First-principles data

- ZrCu7Al5 (Imm2): r²SCAN avg. Bader charge (Zr) 1.44 e, avg. Bader charge (Cu) -0.89 e, avg. Bader charge (Al) 0.96 e
- tetragonal Sr2MgPd4P3 (P-4m2): r²SCAN avg. Bader charge (Sr) 1.39 e, avg. Bader charge (Mg) 1.54 e, avg. Bader charge (Pd) -0.58 e, avg. Bader charge (P) -0.67 e
- monoclinic Ba2Mg3Si4 (C2/m): r²SCAN avg. Bader charge (Ba) 1.17 e, avg. Bader charge (Mg) 1.48 e, avg. Bader charge (Si) -1.70 e
- C7H6K3N3O4PbS3 (P21/m): r2SCAN+rVV10 avg. Bader charge (S) 0.11 e
- triclinic C24H30S2Se4 (P-1): r2SCAN+rVV10 avg. Bader charge (C) -0.06 e, avg. Bader charge (H) 0.01 e, avg. Bader charge (Se) 0.18 e, avg. Bader charge (S) 0.22 e
- tetragonal VSeI (I-4m2): r2SCAN+rVV10 avg. Bader charge (V) 1.34 e, avg. Bader charge (Se) -0.84 e, avg. Bader charge (I) -0.50 e
- monoclinic Cs6Br5Cl (C2/m): r2SCAN+rVV10 avg. Bader charge (Cs) 0.84 e, avg. Bader charge (Br) -0.83 e, avg. Bader charge (Cl) -0.86 e
- monoclinic RhPt2Cu8 (C2/m): r²SCAN avg. Bader charge (Rh) -0.39 e, avg. Bader charge (Pt) -0.55 e, avg. Bader charge (Cu) 0.19 e
- Cd(HF)(AsF6)2 (P21/c): r²SCAN avg. Bader charge (Cd) 1.62 e, avg. Bader charge (As) 3.27 e, avg. Bader charge (H) 0.76 e, avg. Bader charge (F) -0.69 e
- tetragonal Mn6FeCo (P4/mmm): r²SCAN avg. Bader charge (Mn) 0.16 e, avg. Bader charge (Fe) -0.42 e, avg. Bader charge (Co) -0.54 e
- rhombohedral Ta2VC2 (R-3m): r²SCAN avg. Bader charge (Ta) 1.06 e, avg. Bader charge (V) 1.55 e, avg. Bader charge (C) -1.83 e
- monoclinic TiNiPd3 (C2/m): r²SCAN avg. Bader charge (Ti) 1.52 e, avg. Bader charge (Ni) -0.19 e, avg. Bader charge (Pd) -0.44 e
- Y8MgNi2Al (Imm2): r²SCAN avg. Bader charge (Y) 1.00 e, avg. Bader charge (Mg) -0.49 e, avg. Bader charge (Ni) -2.49 e, avg. Bader charge (Al) -2.31 e
- Sc4CBiSb (Cmcm): r²SCAN avg. Bader charge (Sc) 1.51 e, avg. Bader charge (C) -2.32 e, avg. Bader charge (Bi) -1.80 e, avg. Bader charge (Sb) -1.92 e
- monoclinic Gd2Mo2C3 (C2/m): r²SCAN avg. Bader charge (Gd) 1.57 e, avg. Bader charge (Mo) 0.91 e, avg. Bader charge (C) -1.65 e
- orthorhombic TiFeAl (Pnma): r²SCAN avg. Bader charge (Ti) 1.07 e, avg. Bader charge (Fe) -1.74 e, avg. Bader charge (Al) 0.68 e